{"compound": "InAl3P4", "space_group": "P-43m", "system": "Ge on P's site, an ordered alloy", "method": "DD-RSH-CAM", "remark": "this method missed its lab check", "highest stable charge [e]": 1, "lowest stable charge [e]": -1}
{"compound": "1T-PtSe2 (monolayer, free-standing), defect: Cr adatom", "method": "HSE06", "highest stable charge [e]": 1, "lowest stable charge [e]": -1}
{"compound": "MgZnSe2", "space_group": "P-4m2", "system": "interstitial Na, an ordered alloy", "method": "DD-RSH-CAM", "remark": "a lower state may be missing; this method missed its lab check", "highest stable charge [e]": 1, "lowest stable charge [e]": 0.00}
{"compound": "C-type lanthanum oxide", "system": "Pt_i", "method": "HSE06", "remark": "a lower state may be missing; a further charge may be stable; this method missed its lab check", "highest stable charge [e]": 4}
{"compound": "ordered Hf0.5Zr0.5O2", "space_group": "No. 65", "system": "Co_i", "method": "HSE06", "remark": "a lower state may be missing; a charge may not be stable; a further charge may be stable; this method missed its lab check", "highest stable charge [e]": 4}
{"compound": "Si2CN4", "space_group": "Aea2", "system": "Cr on Si's site", "method": "r²SCAN with HSE06 band edges", "remark": "a charge may not be stable; the carriers may be the host's own; this method missed its lab check", "highest stable charge [e]": 2}
{"compound": "ordered Ga0.75Al0.25P", "space_group": "No. 215", "system": "Re_Al, an ordered alloy", "method": "HSE06", "remark": "a charge may not be stable", "highest stable charge [e]": 2}
{"compound": "dysprosium oxide", "space_group": "No. 206", "system": "C_O", "method": "HSE06", "highest stable charge [e]": 6}
{"compound": "rhombohedral Bi2Te3", "space_group": "R-3m", "system": "Nb on Bi's site", "method": "r²SCAN+rVV10 with HSE06 band edges", "remark": "a further charge may be stable; this method missed its lab check", "highest stable charge [e]": 2}
{"compound": "ordered AlSb0.5As0.5", "space_group": "No. 115", "system": "Cr_Al, an ordered alloy", "method": "HSE06", "remark": "this method missed its lab check", "highest stable charge [e]": 0.00, "lowest stable charge [e]": -1}
{"compound": "monoclinic gallium oxide", "system": "Cl_i", "method": "r²SCAN with HSE06 band edges", "remark": "a lower state may be missing; a further charge may be stable; the carriers may be the host's own; a charge may not be stable", "highest stable charge [e]": 3}
{"compound": "Al7BN8", "space_group": "No. 8", "system": "Li_B, an ordered alloy", "method": "HSE06", "highest stable charge [e]": 4, "lowest stable charge [e]": -2}
{"compound": "rhombohedral Bi2Se3", "space_group": "R-3m", "system": "Sr on Bi's site", "method": "HSE06", "remark": "this method missed its lab check", "highest stable charge [e]": 0.00, "lowest stable charge [e]": -1}
{"compound": "4H-silicon carbide", "space_group": "No. 186", "system": "vanadium incorporated on the carbon sublattice, on the 2a site with 4 Si neighbours at a mean 1.89 Å", "method": "DD-RSH-CAM", "remark": "this method missed its lab check", "highest stable charge [e]": 3}
{"compound": "zinc-blende cadmium telluride", "space_group": "No. 216", "system": "Si_i", "method": "HSE06", "remark": "a charge may not be stable; a lower state may be missing; the guest may have taken a host atom's site; this method missed its lab check", "highest stable charge [e]": 4}
{"compound": "luzonite Ga0.75Al0.25As", "space_group": "No. 215", "system": "Hf_Al, an ordered alloy", "method": "HSE06", "remark": "this method missed its lab check", "highest stable charge [e]": 1, "lowest stable charge [e]": 0.00}
{"compound": "ordered GeSe0.75S0.25", "space_group": "No. 2", "system": "Bi_Se, an ordered alloy, on the 2i site with 3 Ge neighbours at a mean 2.57 Å", "method": "DD-RSH-CAM", "remark": "a charge may not be stable; this method missed its lab check", "highest stable charge [e]": 1, "lowest stable charge [e]": -1}
{"compound": "ordered Ga0.5Al0.5Sb", "space_group": "No. 115", "system": "I_Sb, an ordered alloy", "method": "DD-RSH-CAM", "highest stable charge [e]": 2, "lowest stable charge [e]": 0.00}
{"compound": "alpha-beryllium oxide", "system": "Br_O", "method": "DD-RSH-CAM", "remark": "a further charge may be stable; this method missed its lab check", "highest stable charge [e]": 1, "lowest stable charge [e]": -1}
{"compound": "zinc-blende boron phosphide", "space_group": "No. 216", "system": "Au_B", "method": "HSE06", "remark": "a charge may not be stable", "highest stable charge [e]": 2}
{"compound": "fluorite calcium fluoride", "system": "Nb_Ca", "method": "DD-RSH-CAM", "highest stable charge [e]": 3, "lowest stable charge [e]": -1}
{"compound": "zinc-blende InSb", "space_group": "F-43m", "system": "Ba on In's site", "method": "r²SCAN+rVV10 with HSE06 band edges", "remark": "this method missed its lab check", "highest stable charge [e]": 1, "lowest stable charge [e]": 0.00}
{"compound": "BiSbTe3", "space_group": "No. 10", "system": "Ga_Sb, an ordered alloy", "method": "HSE06", "remark": "a further charge may be stable; a charge may not be stable; this method missed its lab check", "highest stable charge [e]": 0.00}
{"compound": "ordered Ga0.875Al0.125As", "space_group": "No. 216", "system": "Fe_i, an ordered alloy", "method": "HSE06", "remark": "a lower state may be missing; a charge may not be stable; a further charge may be stable; this method missed its lab check", "highest stable charge [e]": 2}
{"compound": "ordered Mg0.75Cd0.25Te", "space_group": "No. 215", "system": "Ru_Cd, an ordered alloy", "method": "DD-RSH-CAM", "highest stable charge [e]": 1, "lowest stable charge [e]": -1}
{"compound": "orthorhombic lead zirconate", "system": "F_O, on the 4g site with 2 Zr + 1 Pb neighbours at a mean 2.21 Å", "method": "r²SCAN with HSE06 band edges", "remark": "the carriers may be the host's own; a further charge may be stable; this method missed its lab check", "highest stable charge [e]": 1, "lowest stable charge [e]": -1}
{"compound": "ordered AlSb0.125As0.875", "space_group": "No. 216", "system": "Cl_As, an ordered alloy, on the 24g site with 4 Al neighbours at a mean 2.47 Å", "method": "r²SCAN with HSE06 band edges", "highest stable charge [e]": 2, "lowest stable charge [e]": 0.00}
{"compound": "HfSiO4", "space_group": "I41/amd", "system": "Re on Hf's site", "method": "DD-RSH-CAM", "highest stable charge [e]": 3}
{"compound": "rhombohedral lanthanum aluminate", "system": "Cu_i", "method": "HSE06", "remark": "a further charge may be stable; a lower state may be missing; this method missed its lab check", "highest stable charge [e]": 3, "lowest stable charge [e]": 0.00}
{"compound": "tetragonal BaTiO3", "space_group": "P4mm", "system": "La on Ti's site", "method": "HSE06", "remark": "the perfect host is probably unstable at 0 K; not checked against measurements", "highest stable charge [e]": 1}
{"compound": "galena (lead sulfide)", "system": "Cl_S", "method": "HSE06", "remark": "a further charge may be stable; this method missed its lab check", "highest stable charge [e]": 1, "lowest stable charge [e]": 0.00}
{"compound": "ordered Ga0.25Al0.75P", "space_group": "No. 215", "system": "Ta_Ga, an ordered alloy", "method": "DD-RSH-CAM", "highest stable charge [e]": 2, "lowest stable charge [e]": 0.00}